First-principles data

r2SCAN+D3(BJ) gives Lu2Br5 in P21/m (-3% uniaxial strain along [010]) a longest Lu–neighbour distance in the first coordination sphere of 3.145 angstrom and an average lateral strain of 1.032 %.
DFT (PBEsol) gives Au3LuAs2 in #12 (under an applied pressure of 10 GPa) (remark: doubtful) a longest Lu–neighbour distance in the first coordination sphere of 3.465 angstrom.